Simulation summary

## In6WO12 (space group R-3, no. 148), +1.5% biaxial strain in the (0001) plane
GGA-PBEsol results
a-axis lattice constant: 9.654 Å
unit cell dimension c: 8.826 Å
theoretical density: 7.445 g/cm3
mean nearest-neighbour (NN) spacing: 2.036 Å
shortest W nearest-neighbour distance: 1.932 Å
maximum first-shell bond length around tungsten: 1.932 Å
experiment: unstrained In6WO12 (R-3): a = 9.494, c = 8.952 Å

## VO2 (space group P21/c), on the lattice of HfO2
GGA-PBEsol results
mean nearest-neighbour (NN) spacing: 1.804 Å
⟨dNN⟩ (V site, 7-fold coordination): 2.193 Å

## Pt3PdSi4 (space group Pmc2_1, no. 26), -1% uniaxial strain along [100]
GGA-PBEsol results
volume per atom: 14.8 Å^3/atom

## SnSiO4 (space group Cmmm), -3% biaxial strain in the (001) plane
GW (G0W0@PBE) results
theoretical minimum direct band gap: 4.742 eV

## ordered Ga0.75In0.25Sb (space group P3m1, no. 156)
GGA-PBEsol results
remark: doubtful
isotropic shear modulus μ (Hill approximation): 24.86 GPa
VRH Young's modulus: 63.57 GPa
C11: 81.67 GPa
C12: 35.16 GPa
C13: 23.55 GPa
C33: 103.3 GPa

## ScPb2AsO6 (space group Fm-3m)
MACE-MPA-0 (machine-learned potential) results
E_form: -1.91 eV per atom

## ZrSnSe4 (space group Imma)
MACE-MPA-0 (machine-learned potential) results
wavenumber of the lowest-lying optical phonon at the Brillouin zone centre (negative if imaginary): 31.31 cm⁻¹

## BaAg2S2 (space group P-3m1, no. 164)
SevenNet-0 (machine-learned potential) results
E_form: -0.90 eV per atom

## Ga2Al2NAs3 (space group P-4m2)
GGA-PBEsol results
volume per atom: 18.8 Å^3/atom

## NbPtNi (space group Imm2, no. 44)
PET-OMat-S (machine-learned potential) results
remark: without LO-TO splitting
ω_max(Γ): 202 cm⁻¹

## B2 NdCd, +2% biaxial strain in the (110) plane
GGA-PBEsol results
near-Fermi-level density of states (DOS, window half-width ≈ 0.2 eV): 4.179 states/eV per atom
avg. Fermi velocity vF: 0.928 10⁵ m/s
spin polarization near the Fermi level: 85.93 %
maximum site-projected spin moment: 3.260 μ_B
strain energy: 5.607 meV atom⁻¹
half-trace of the in-plane stress tensor (compression negative): 1.690 GPa

## ordered CoGe0.25Si0.75 (space group R3, no. 146), +1.12% shear strain between [11-20] and [0001]
GGA-PBE results
strain energy: 0.460 meV atom⁻¹
tangential stress: 1.129 GPa

## L12 Au3Cu, +1% uniaxial strain along [001]
DFT-LDA results
avg. Fermi velocity vF: 8.215 10⁵ m/s
strain energy: 0.322 meV atom⁻¹
axial stress under uniaxial loading (tensile positive): 0.715 GPa

## PbGe (space group F-43m, no. 216), on the lattice of SnGe
GGA-PBE results
bulk modulus B: 58 GPa

## NaS (space group P6_3/mmc, no. 194), started as NiAs type
GGA-PBE results
near-Fermi-level density of states (DOS, window half-width ≈ 0.2 eV): 0.764 states/eV per atom
avg. Fermi velocity vF: 4.094 10⁵ m/s
energy per atom referenced to the P63/mmc structure: 426.8 meV atom⁻¹

## MoP (space group I41md), on the lattice of TaP
GGA-PBE results
near-Fermi-level density of states (DOS, window half-width ≈ 0.2 eV): 0.686 states/eV per atom
avg. Fermi velocity vF: 3.615 10⁵ m/s